Formula; Space group; Case; Functional; Remark; Result
IrCo2Ni2Al5; #99; -; MS-B86bl; -; "DOS near EF (about ±0.2 eV) 0.313 states/eV per atom; electron spin polarization in an energy window around EF 28.19 %; highest spin moment of any atom 0.740 μB"
Rh2In2Sn; #127; (101)-oriented surface, film 11.4 angstroms in thickness; HSE06; -; workfunction 4.44 eV
SrRuIr2Ga4; #166; Ca(Sr) center, 1/4 substitution; r2SCAN; -; substitutional energy 0.00 eV
VMo2NbSe8; #187; P(Se) center (site 4 of 4), 1/24 substitution; r2SCAN; doubtful; "DOS near EF (about ±0.4 eV) 0.246 states/eV per atom; electron spin polarization in an energy window around EF 7.40 %; net spin magnetisation per cell 5.058 μB"